Within r2SCAN-L, Pd2FeZr [I4/mmm] is found to have a DOS near EF (about ±0.2 eV) of 0.661 states/eV per atom, a mean Fermi speed of 3.974 10⁵ m/s, a spin polarisation near the Fermi level of -50.36 % and a highest spin moment of any atom of 2.708 Bohr magnetons.
ScPt2Al [Fm-3m] was studied in DFT-r2SCAN, where its bulk modulus B0 equals 173 GPa.